tetragonal SrSi$_{2}$S$_{5}$ (I-42d) | r2SCAN meta-GGA | E$_{f}$: -1.23 eV atom⁻¹
trigonal lithium indium diselenide (P-3m1) | HSEsol | calculated electronic band gap: 1.93 eV [observed: LiInSe2 (Pna21): band gap 2.86 eV]
YZrPt4 (Amm2) | a learned potential | energy difference E(lowest other structure found) − E(crystal) with both relaxed by an ML potential instead of DFT: -49 meV/atom
monoclinic Rb$_{2}$K$_{2}$V$_{4}$O$_{11}$ (C2) | r²SCAN+U | crystallographic density D$_{x}$: 3.33 g/cm^3
calcite LuBO3 (R-3c) | HSE06 hybrid DFT | magnetic moment: 0.00 μB/atom
hexagonal LuCdAl (P6$_{3}$mc), spin polarization neglected | r2SCAN meta-GGA | atomic volume: 21.7 Å³ per atom
Na2Cd (Ibam) | r²SCAN+rVV10 | magnetic moment: 0.00 μB/atom
K2CuF4 (Cmce) | DFT (PBE) | E$_{f}$: -2.28 eV atom⁻¹
hexagonal barium manganite (P-6m2) | r2SCAN meta-GGA | crystallographic density D$_{x}$: 6.18 g/cm^3 | energy above the convex hull of competing phases: 5 meV/atom | atomization energy per atom: 5.37 eV atom⁻¹ [observed: BaMnO3 (β, hexagonal, P63/mmc): density 6.07 g/cm³ (pycnometry)]
monoclinic Si$_{2}$O$_{3}$Br$_{2}$ (C2) | rev-vdW-DF2 | E$_{f}$: -2.08 eV atom⁻¹
tetragonal Cs$_{2}$SrCl$_{4}$ (I4/mmm) | DD-r²SCANH with spin-orbit coupling | E$_{g}$^dir − E$_{g}$ (DD-r2SCANH): 0.02 eV
Ba2SnTcO6 (P4/mmm) | r2SCAN meta-GGA | maximum local magnetic moment: 1.52 μB | saturation magnetization: 0.00 T | energy of the lowest non-ferromagnetic order relative to the ferromagnetic state: -343 meV per magnetic atom